Simulation summary

amorphous indium gallium zinc oxide with an atomic ratio of In:Ga:Zn = 2:1:3, O atom (bonded to 1 In, 1 Ga and 1 Zn at 1.81 to 2.12 Å), defect-free quenched configuration #4 by LAK on r²SCAN geometries (remark: such values missed their lab check; a learned potential made the glass) -> ¹⁷O NMR quadrupolar coupling parameter C_Q 4.12 MHz
amorphous indium gallium oxide with an atomic In:Ga ratio of 1:1, O atom (bonded to 1 In and 3 Ga; to 1 In and 2 Ga without the defect; 2.33 Å from the defect) at interstitial H (charge -1; as H on metal; nearest metals Ga at 1.5 Å, Ga at 1.7 Å, Ga at 2.9 Å, In at 3.0 Å and In at 3.3 Å) by LAK on r²SCAN geometries (remark: such values missed their lab check; a learned potential made the glass; usually not the lowest form at this charge) -> ¹⁷O NMR quadrupolar coupling parameter C_Q 4.85 MHz
amorphous indium gallium zinc oxide with an atomic ratio of In:Ga:Zn = 3:2:1, O atom (bonded to 2 In and 2 Ga; 2.36 Å from the defect) at interstitial H (charge +1; as a hydroxyl; nearest metals Ga at 2.4 Å, In at 2.6 Å, Ga at 2.7 Å, Ga at 2.7 Å and In at 3.2 Å) by HSE06 on r²SCAN geometries (remark: such values missed their lab check; a learned potential made the glass) -> ¹⁷O NMR quadrupolar coupling parameter C_Q -2.07 MHz
amorphous indium gallium oxide with an atomic In:Ga ratio of 2:1, O atom (bonded to 4 In; to 4 In and 1 Ga without the defect; 3.20 Å from the defect) at an O vacancy (charge +2; the missing O was bonded to 1 In and 2 Ga; nearest metals Ga at 2.6 Å, In at 2.7 Å, In at 2.9 Å, Ga at 2.9 Å and Ga at 3.5 Å) by HSE06 on r²SCAN geometries (remark: such values missed their lab check; a learned potential made the glass; includes a lasting rearrangement of the glass) -> ¹⁷O NMR quadrupolar coupling parameter C_Q 1.80 MHz
amorphous In-Ga oxide (In:Ga = 1:2), O atom (bonded to 1 In and 2 Ga at 1.83 to 2.29 Å), defect-free, quenched sample 7 by LAK on r²SCAN geometries (remark: such values missed their lab check; a learned potential made the glass) -> ¹⁷O NMR quadrupolar coupling parameter C_Q 5.94 MHz
amorphous indium gallium zinc oxide with an atomic ratio of In:Ga:Zn = 1:3:6, O atom (bonded to 2 Ga and 1 Zn; 2.57 Å from the defect) at an O vacancy with one H 2.5 Å away (charge -1; as H on metal; the missing O was bonded to 1 Ga and 2 Zn; the metals nearest to the vacant site are Zn at 1.3 Å, Ga at 1.7 Å, Ga at 2.8 Å, Zn at 2.9 Å and Zn at 3.4 Å) by LAK on r²SCAN geometries (remark: such values missed their lab check; a learned potential made the glass; metals trap two of the electrons, and in HSE06 such forms are almost never as stable as charge +1) -> ¹⁷O NMR quadrupolar coupling parameter C_Q 4.91 MHz
amorphous gallium zinc oxide with an atomic Ga:Zn ratio of 5:1, O atom (bonded to 3 Ga; 3.05 Å from the defect) at an O vacancy (charge 0; the missing O was bonded to 3 Ga; nearest metals Ga at 1.6 Å, Ga at 1.7 Å, Ga at 2.3 Å, Ga at 3.2 Å and Ga at 3.3 Å) by r²SCAN (remark: such values missed their lab check; a learned potential made the glass; includes a lasting rearrangement of the glass) -> ¹⁷O NMR quadrupolar coupling parameter C_Q 6.10 MHz, quadrupolar asymmetry parameter ηQ 0.11
amorphous gallium zinc oxide with an atomic Ga:Zn ratio of 2:1, O atom (bonded to 3 Ga; 3.04 Å from the defect) at an O vacancy holding two H (charge +2; as one H on metal and a hydroxyl; the missing O was bonded to 2 Ga and 1 Zn; nearest metals Ga at 1.7 Å, Zn at 2.0 Å, Ga at 2.5 Å, Zn at 2.9 Å and Ga at 3.1 Å) by LAK on r²SCAN geometries (remark: such values missed their lab check; a learned potential made the glass; includes a lasting rearrangement of the glass) -> ¹⁷O NMR quadrupolar coupling parameter C_Q 5.47 MHz
amorphous indium gallium oxide with an atomic In:Ga ratio of 3:1, O atom (bonded to 3 In and 1 Ga; 3.97 Å from the defect) at interstitial H (charge +1; as a hydroxyl; nearest metals In at 2.7 Å, In at 2.7 Å, In at 2.8 Å, In at 2.9 Å and In at 3.0 Å) by HSE06 on r²SCAN geometries (remark: such values missed their lab check; a learned potential made the glass; includes a lasting rearrangement of the glass; the sign means little, as η is near 1) -> ¹⁷O NMR quadrupolar coupling parameter C_Q 2.25 MHz
amorphous In-Zn oxide (In:Zn = 1:2), O atom (bonded to 1 In and 3 Zn; 3.06 Å from the defect) at an O vacancy (charge +2; the missing O was bonded to 2 In and 2 Zn; nearest metals In at 2.4 Å, Zn at 2.5 Å, Zn at 2.7 Å, In at 2.8 Å and Zn at 2.9 Å) by r²SCAN (remark: such values missed their lab check; a learned potential made the glass; includes a lasting rearrangement of the glass) -> ¹⁷O NMR quadrupolar coupling parameter C_Q -2.53 MHz, quadrupolar asymmetry parameter ηQ 0.85
non-crystalline Ga₂O₃, O atom (bonded to 3 Ga; to 4 Ga without the defect; 2.49 Å from the defect) at an O vacancy holding one H (charge -1; as H on metal; the missing O was bonded to 3 Ga; nearest metals Ga at 1.9 Å, Ga at 1.9 Å, Ga at 2.0 Å, Ga at 2.6 Å and Ga at 3.2 Å) by r²SCAN (remark: such values missed their lab check; a learned potential made the glass; metals trap two of the electrons) -> ¹⁷O NMR quadrupolar coupling parameter C_Q 3.70 MHz, quadrupolar asymmetry parameter ηQ 0.77
amorphous In2O3, O atom (bonded to 3 In; 3.65 Å from the defect) at interstitial H (charge -1; as a hydroxyl; nearest metals In at 2.3 Å, In at 2.7 Å, In at 2.7 Å, In at 2.8 Å and In at 3.1 Å) by LAK on r²SCAN geometries (remark: such values missed their lab check; a learned potential made the glass; it may ionize in a larger cell; metals trap two of the electrons, and in HSE06 such forms are almost never as stable as charge +1; includes a lasting rearrangement of the glass) -> ¹⁷O NMR quadrupolar coupling parameter C_Q 4.09 MHz
amorphous Ga-Zn oxide (Ga:Zn = 1:2), O atom (bonded to 2 Ga and 2 Zn; 3.15 Å from the defect) at an O vacancy (charge 0; the missing O was bonded to 2 Ga and 1 Zn; nearest metals Zn at 1.5 Å, Ga at 1.9 Å, Ga at 2.4 Å, Zn at 3.2 Å and Zn at 3.4 Å) by r²SCAN (remark: such values missed their lab check; a learned potential made the glass) -> ¹⁷O NMR quadrupolar coupling parameter C_Q 2.29 MHz, quadrupolar asymmetry parameter ηQ 0.66
amorphous indium gallium zinc oxide with an atomic ratio of In:Ga:Zn = 2:3:1, O atom (bonded to 3 Ga; 2.48 Å from the defect) at an O vacancy (charge 0; the missing O was bonded to 2 In and 1 Ga; nearest metals Ga at 1.5 Å, In at 2.4 Å, In at 2.5 Å, Zn at 2.9 Å and Ga at 2.9 Å) by r²SCAN (remark: such values missed their lab check; a learned potential made the glass) -> ¹⁷O NMR quadrupolar coupling parameter C_Q 6.08 MHz, quadrupolar asymmetry parameter ηQ 0.28
amorphous InGaZnO₄ generated with a cooling rate of 3 K/ps, O atom (bonded to 1 In, 1 Ga and 1 Zn at 1.83 to 2.14 Å), defect-free quenched configuration #6 by LAK on r²SCAN geometries (remark: such values missed their lab check; a learned potential made the glass) -> ¹⁷O NMR quadrupolar coupling parameter C_Q 3.87 MHz
amorphous indium zinc oxide with an atomic In:Zn ratio of 5:1, O atom (bonded to 3 In; 2.86 Å from the defect) at interstitial H (charge -1; as H on metal; nearest metals In at 1.9 Å, In at 2.0 Å, In at 2.9 Å, In at 3.1 Å and In at 3.3 Å) by HSE06 on r²SCAN geometries (remark: such values missed their lab check; a learned potential made the glass; usually not the lowest form at this charge; includes a lasting rearrangement of the glass) -> ¹⁷O NMR quadrupolar coupling parameter C_Q 4.74 MHz